Computed values

We ran r2SCAN on RhIrAl6 (P-6m2) and found that its compression modulus is 156 GPa.
We ran r2SCAN on NbMo2Ga (P42/mmc) and found that its shear modulus is 107 GPa and its Young's modulus E is 275 GPa.
We ran linear response in r2SCAN on Y2ScAlN (P4/mmm) (spin-orbit: if heavy) and found that its λ is 0.27.
We ran r2SCAN on Co3Be5B (P-62m) and found that its maximum atomic magnetic moment μ_max is 0.80 μB, its magnetisation μ_0M is 0.36 T, its modulus of the electron spin polarization P(E_F) is 34 % and its ferromagnetic stabilization energy relative to the lowest competing magnetic order is 4.5 meV per magnetic atom.